- zinc-blende GaP (space group #216), As at an interstitial site (Asᵢ): r2SCAN with HSE06 band edges (remark: a lower state may be missing; a charge may not be stable) (−/3−) defect level above the top of the valence band 2.25 eV, (−/3−) defect level below the bottom of the conduction band 0.01 eV